Q: What does r²SCAN give for monoclinic NdO12Ta3Y2 [C2/c, no. 15]?
A: The ε_s is 19.

Q: What does r²SCAN give for LiTaW2ON4 [P-6c2]?
A: The shear elastic modulus is 142 GPa and the E is 356 GPa.

Q: What does r²SCAN give for the rhombohedral AlCr2MnV (11-20) surface [R3m, no. 160]?
A: The E_surf is 2.3 J/m2.

Task: estimate the Boltzmann equation in r2SCAN+U result for delafossite AlCuO2 [R-3m, no. 166] (temperature: 300).
Answer: mean relative phonon linewidth at 300 K (r2SCAN+U) 1.9 % and off-diagonal share of the phonon thermal conductivity at 300 K in an r2SCAN+U BTE calculation 0.28 %

Task: estimate the r²SCAN result for cubic Rh3Sb4Ta3 [I-43d, no. 220] (remark: without LO-TO splitting).
Answer: highest-frequency Γ mode without LO–TO splitting 278 1/cm

Task: estimate the r2SCAN+rVV10 result for cubic F6SiTl2 [Fm-3m, no. 225].
Answer: magnetic moment per atom 0.0 μB/atom

Task: estimate the r2SCAN+rVV10 result for triclinic Nb2SiTe4 [P-1, no. 2].
Answer: magnetic moment per atom 0.0 μB/atom

Task: estimate the r²SCAN result for ZnBeTe2 [I-42d].
Answer: K_0 54 GPa